orthorhombic BaAg2SnS4 (space group I222), (001) slab, 12.5 Å film
functional: HSE06@PBE
E_vac − E_CBM: 3.84 eV

orthorhombic HfNCl (space group Pmmn), 2D slab, 2 layers
functional: HSE03
E_vac − E_CBM: 3.72 eV

wurtzite CdS (space group P63mc), (11-20) surface, 10.3 Å film
functional: PBE+D3
E_vac − E_CBM: 4.15 eV
expt.: CdS (P63mc): electron affinity = 4.5 eV (approximate value)

YAl2N3 (space group Cmc21), (110) surface, 5.0 Å film
functional: HSE06@PBE
E_vac − E_CBM: 1.54 eV

InAl2PAs2 (space group I-4m2), (100) surface, 4.1 Å film
functional: HSE06@PBE
E_vac − E_CBM: 3.45 eV

rhombohedral InAlPAs (space group R3m), (11-20) slab, 8.2 Å film
functional: HSE06@PBE
E_vac − E_CBM: 3.68 eV

cubic CdF2, (111) slab, 15.8 Å film
functional: DFT (r2SCAN)
E_vac − E_CBM: 4.69 eV
expt.: CdF2 (fluorite, Fm-3m): electron affinity = 4 eV (single crystal, photoemission yield)

β-HfNBr (space group R-3m), 2D slab, 3 layers
functional: r2SCAN+rVV10
E_vac − E_CBM: 4.24 eV